Simulation summary

Crystal & Symmetry & Case & Theory & Remark & Result \\
\hline
ZnSiAsP & I212121, #24 & vacant Zn site, defect formation energy minimized over growth conditions & r²SCAN with HSE06 band edges & further charges may be stable & energy of formation for net charge +2 with the electron chemical potential at the VBM 2.32 eV; energy of formation for net charge +1 with the electron chemical potential at the VBM 2.80 eV; energy of formation for net charge -2 with the electron chemical potential at the VBM 3.35 eV \\
PbFCl-type EuIF & - & - & r²SCAN+rVV10 & - & saturation magnetization 1.06 T \\
Na2SrMg(PO4)2 & C2/c, #15 & (102) surface plane, top layer Na (out of Na2SrMgO2), then O, O, O, P, NaSrMgO2 (out of Na2SrMgO2) and P, from the bulk band edges & r²SCAN & - & valence band maximum below the vacuum level 4.86 eV \\
Cu2ZnSiTe2S2 & C2 & interstitial H, in the growth that favours it most & r²SCAN with HSE06 band edges & - & defect formation enthalpy with the Fermi energy at midgap 1.53 eV \\